Computed values

compound  system  method  remark  result
W substituting for Si at the coincidence interface of tetragonal MoSi2(110) with Ti-terminated TiN(111)  one solute atom per 0.71 nm², matched at 4:9 surface cells, rotated by 0.1°, TiN strained by 0.9% and 0.6%  r²SCAN  not checked against measurements; an idealized interface, with no sites tried inside the TiN; the conductor would break within itself first  E$_{seg}$ at the TiN fracture surface vs. a bulk MoSi$_{2}$ substitutional site (negative = bound) 0.29 eV
B substituting for Si at the coincidence interface of tetragonal MoSi2(110) with β-Si3N4(0001)  one solute atom per 0.53 nm², matched at 3:1 surface cells, rotated by 29.9°, Si3N4 strained by 3.1% and 2.8%  r²SCAN  not checked against measurements; an idealized interface, with no sites tried inside the Si3N4; the fracture surfaces are metastable  E$_{seg}$^FS, substitutional solute from bulk MoSi$_{2}$ to the MoSi$_{2}$ fracture surface (negative = bound) -0.50 eV
Al_Mo substitutional defect at the coincidence-site interface of tetragonal-phase MoSi$_{2}$(110) and N-terminated WC-structured TaN(0001)  A = 0.71 nm² per solute, coincidence lattice of 4:9 surface meshes, azimuthal rotation 0.1°, TaN strained by 2.8% and 2.5%  r²SCAN  not checked against measurements; an idealized interface, with no sites tried inside the TaN; a lower, rearranged form isn't counted; may not be fully relaxed; the host has moments that may be an artifact; the fracture surfaces are metastable  E$_{seg}$^FS, substitutional solute from bulk MoSi$_{2}$ to the MoSi$_{2}$ fracture surface (negative = bound) -4.34 eV